First-principles data

the reaction Mo(PhMe)2* + O* → Mo(cyclo[C(CH2)CHCHCHCHCH])(PhMe)* + OH* on Mo(110) by r²SCAN+rVV10//rev-vdW-DF2 (remark: this method puts whole depositions too far uphill) -> reaction energy (each species adsorbed separately) -2.79 eV
OH adsorbate layer on the Si termination of ZrSi2(021) (axis convention c < a < b), 0.92 nm² cell by r²SCAN+rVV10//rev-vdW-DF2 (remark: not checked against measurements; the surface itself rearranges; may be far too high, as forms that rebuild the surface were set aside) -> mean formation energy per adsorbate (15.3 per nm², against H2O(g) and H2(g)) -1.22 eV, mean formation energy per adsorbate (19.7 per nm², against H2O(g) and H2(g)) -1.03 eV
4H-SiC(0001), with one H on each top Si atom, Hf atom (in C6H18HfN3; bonded to 3 N, and to Si of the surface) of the adsorbed product of the step Si-H* + Hf(NMe2)4 → Si-Hf(NMe2)3* + HNMe2, coverage 1.02 per nm² by PBEsol ΔSCF on r²SCAN+rVV10 geometries (remark: its lab check passed, but had no case like this; its calibration, in a metal, may not carry over; the product may have lower forms; less sure for a transition metal in a compound) -> core-level Hf 4f7/2 binding energy (from the vacuum level of the adsorbate-free surface, calibrated to one measured line) 20.36 eV
amorphous SiBCN (hydrogen content 8 at.%, cell composition Si28B24N54C8H10), reaction Si-C + H2O → Si-OH + H-C of one molecule with one Si-C bond, at one 2.01 Å bond picked as typical, with the attacked Si bonded to 2 N and 2 C, and the leaving C to 4 Si at angles of 91°, 115° and 117° to the bond by rev-vdW-DF2 on r²SCAN+rVV10 geometries (remark: the same calculation in r2SCAN+rVV10 missed its lab check on reaction energies; the glass is a bond-switching model; other bonds change too; this glass's gap and easiest reactions may be those of defects) -> reaction energy (from the free gas and the empty glass, negative if favourable) 1.33 eV
amorphous hydrogenated silicon carbide (a-SiC:H) containing 42 at.% hydrogen (Si40C44H60 model), reaction Si-H + NH3 → Si-NH2 + H2 of one molecule with one Si-H bond, at one 1.49 Å bond picked as typical, with the attacked Si bonded to 2 H and 2 C, and the leaving H to 1 Si by PBE0-D3(BJ) on r²SCAN+rVV10 geometries (remark: the glass is a bond-switching model) -> calculated gap of the cell at Γ (before the molecule comes) 4.32 eV, calculated gap of the cell at Γ (with the molecule beside it, before it reacts) 4.30 eV, calculated gap of the cell at Γ (at the transition state) 4.26 eV, calculated gap of the cell at Γ (in the product) 4.29 eV
the gas-phase dissociation CoCl2(NHMe2)⁺ → CoCl(NHMe2)⁺ + Cl by ωB97M-V//ωB97X-D3(BJ) (remark: not checked against measurements) -> dissociation energy at 0 K 1.75 eV
alpha-cristobalite SiO2 (101) surface carrying 4.9 × 10¹⁴ NH2/cm², band of the Si-N stretch of NH2 bonded to Hf and Si (mixed with the motion of the slab's own bonds; one mode per cell) at the reacting site after the step N-H* + Hf(NEtMe)4 → N-Hf(NEtMe)3* + HNEtMe, 1.6 nm² cell by rev-vdW-DF2 (remark: not checked against measurements; one of several forms of this termination; the product may have lower forms; less sure, as it couples to atoms that were held) -> infrared intensity (per cell, field normal to the surface) 71 km/mol
Hf0.5Zr0.5O2 (polar orthorhombic Pca2₁) doped with Sc on 6.25% of the cation sublattice and charge-balanced by vacancies on 1.56% of O sites, (001) film at -1% biaxial strain, one quasi-random Hf15Zr15Sc2O63 cell, uniform polarization reversal through the tetragonal structure by r²SCAN+rVV10 (remark: not checked against measurements) -> switching barrier 48.1 meV per formula unit, energy of the reversed state relative to the start, with the dopants left in place 6.4 meV per formula unit, spontaneous polarization (half the charge switched along c) 52.9 μC/cm²
amorphous In-Ga oxide (In:Ga = 1:1), O atom (bonded to 2 In and 1 Ga; 2.26 Å from the defect) at interstitial H (charge -1; as a hydroxyl; nearest metals Ga at 2.4 Å, In at 2.6 Å, Ga at 2.9 Å, Ga at 3.0 Å and Ga at 3.1 Å) by HSE06 on r²SCAN geometries (remark: such values missed their lab check; a learned potential made the glass; metals trap two of the electrons, and in HSE06 such forms are almost never as stable as charge +1; includes a lasting rearrangement of the glass) -> quadrupole coupling C_Q of ¹⁷O 4.77 MHz
chemisorbed H atom on acac-modified Rh(111) (ligand density 1.9 nm⁻²), 1.57 nm² cell, acac: acetylacetonate by r²SCAN+rVV10//rev-vdW-DF2 (remark: the same calculation in rev-vdW-DF2 missed its lab check on clean surfaces; the slab's lower magnetic state isn't used; the clean surface's cell may differ in width) -> change in adsorption energy from the clean surface (positive if weaker) 0.12 eV
amorphous phase of In-Ga-Zn-O with 1:2:1 cation stoichiometry, Zn atom (bonded to 5 O; 3.44 Å from the defect) at an O vacancy (charge 0; the missing O was bonded to 2 Ga and 1 Zn; nearest metals Ga at 1.5 Å, Ga at 1.6 Å, Zn at 2.1 Å, Zn at 3.4 Å and Ga at 3.5 Å) by r²SCAN (remark: such values missed their lab check; a learned potential made the glass) -> quadrupole coupling C_Q of ⁶⁷Zn 20.0 MHz, field-gradient asymmetry η 0.81
trigonal tellurium in P3121, No. 152, substitutional I impurity by HSE (remark: an unsure finite-size correction; spin-orbit coupling matters here, and is left out; a less sure level; this method missed its lab check) -> transition level above valence band (+1/0) 0.63 eV, transition level below conduction band (+1/0) 0.09 eV
amorphous In-Ga-Zn oxide (In:Ga:Zn = 1:3:6), O atom (bonded to 1 In, 2 Ga and 1 Zn at 1.86 to 2.46 Å), defect-free, quenched sample 4 by r²SCAN with semicore states (remark: such values missed their lab check; a learned potential made the glass) -> quadrupole coupling C_Q of ¹⁷O 2.61 MHz
beta-Si3N4 in P63/m, Mn on Si's site, charge -2, 5 unpaired electrons, no free-carrier scattering, 1e20 defects/cm³ by HSE06 (partly with r²SCAN force constants) + T-matrix and Boltzmann transport (remark: the same calculation in r2SCAN missed its lab check on dopants that give free carriers; the defect's scattering is probably a little low; leaves out scattering by the defect's spin or reorientation; may not be converged in the phonon mesh; this method makes the pure crystal's conductivity far too high) -> lattice thermal conductivity at 300 K (perpendicular to c) 59.2 W/(m K), lattice thermal conductivity at 300 K (along c) 103 W/(m K)
InGaZnO4 in the amorphous state, Ga atom (bonded to 4 O; 3.99 Å from the defect) at an O vacancy holding one H (charge +1; as H on metal; the missing O was bonded to 1 In, 1 Ga and 2 Zn; nearest metals Ga at 2.0 Å, Zn at 2.2 Å, Zn at 2.4 Å, In at 3.0 Å and Ga at 3.1 Å) by HSE06 on r²SCAN geometries (remark: such values missed their lab check; a learned potential made the glass) -> quadrupole coupling C_Q of ⁷¹Ga -15.3 MHz
Si nitride Si-N scission by HF (Si(NHSiH3)(NH2)2-NH2 cluster, aqueous phase), 3 further explicit waters, etchant at 1 mol/L, associative path by ωB97M-V/SMD//B3LYP-D4 (remark: this method missed its lab check; the change with temperature is unreliable; ωB97M-V's Si-N barriers are far below those from measured etch rates) -> Gibbs energy barrier at 80 °C (largest rise from the reactants or any minimum reached first) 17.1 kJ/mol, log10 of the Eyring rate per bond in s⁻¹ (80 °C, 1 mol/L of etchant) 10.3
pair of neutral Ne and Rb atoms in vacuum, lowest electronic state found, classical scattering by the repulsive part of the potential, by centre-of-mass energy by scalar-relativistic CCSD(T) (remark: not checked against measurements) -> momentum-transfer cross section (at 100 eV) 3.13 Å², momentum-transfer cross section (at 300 eV) 1.78 Å², momentum-transfer cross section (at 1000 eV) 0.871 Å², momentum-transfer cross section (at 3000 eV) 0.390 Å²
a Si dangling bond (backed by three Si) near the interface of HfO2/SiO2 on Si(001), 0.6 Å into the Si from interface 4, the lower (001) face of Si against SiO2, total charge 0, reaction: Si• + H2 → Si-H + H by HISS (remark: one path at one site in one model; the released atom ends up bonded, not free; an end point may not be fully relaxed; the path dips below its end; the same calculation in HSE06 missed its lab check) -> reaction energy (final less initial state) 0.40 eV
gaseous CuHCl, name: chlorohydridocopper by ωB97M-V//ωB97X-D3(BJ) (remark: not checked against measurements) -> vertical ionization energy 10.87 eV, adiabatic ionization energy (the cation is rearranged) 7.28 eV
hydroxylated monoclinic HfO2(-111), with 2.3 terminal OH and 2.3 bridging OH per nm², C atom (bonded to 3 H and N; one of 6 alike) of intact adsorbed ZrCp(NMe2)3, coverage 0.76 per nm² by r²SCAN ΔSCF on r²SCAN+rVV10 geometries (remark: its lab check passed, but had no case like this) -> core-level C 1s binding energy (from the vacuum level of the adsorbate-free surface, calibrated to one measured line) 290.87 eV
Si nitride Si-N scission by H3PO4 (Si(OH)2F-NHSiH3 cluster, aqueous phase), 3 further explicit waters, etchant at 1 mol/L, associative path by ωB97M-V/SMD//B3LYP-D4 (remark: this method missed its lab check; ωB97M-V's Si-N barriers are far below those from measured etch rates) -> gas-phase electronic part of the Gibbs energy barrier at 25 °C -113.1 kJ/mol, continuum solvation part of the Gibbs energy barrier at 25 °C 76.8 kJ/mol, zero-point part of the Gibbs energy barrier at 25 °C 8.9 kJ/mol, thermal enthalpy part of the Gibbs energy barrier at 25 °C -7.7 kJ/mol, entropic (-TΔS) part of the Gibbs energy barrier at 25 °C 71.3 kJ/mol
In2O3 in the amorphous state, O atom (bonded to 3 In; 3.85 Å from the defect) at interstitial H (charge -1; as H on metal; nearest metals In at 1.9 Å, In at 2.0 Å, In at 2.8 Å, In at 2.8 Å and In at 3.1 Å) by r²SCAN (remark: not checked against measurements; a learned potential made the glass; usually not the lowest form at this charge; includes a lasting rearrangement of the glass; without the cell's charged background, about 0.2 eV higher per unit of positive charge; with the core hole its sign may differ) -> initial-state O 1s binding-energy shift (relative to its element's mean in the defect-free film) -0.45 eV, initial-state O 1s binding-energy shift (relative to the same atom without the defect) 0.07 eV
bare Si(001) slab with the (2×1) reconstruction, band of the bend of SiH bonded to three Si (2 modes per cell) at the reacting site after the step AsH3(g) → AsH2* + H* (at the two atoms of one dimer (bare Si and bare Si)), 2.4 nm² cell by rev-vdW-DF2 (remark: the product may have lower forms) -> harmonic wavenumber (intensity-weighted mean) 595 cm-1
Co(CO)3(NO) + O → Co(CO)2(NO) + CO2 reaction with all species adsorbed on Co(0001) by RPBE//rev-vdW-DF2 (remark: this method puts whole depositions too far uphill; a ligand is bound by another atom than usual) -> reaction energy (each species adsorbed separately) -0.23 eV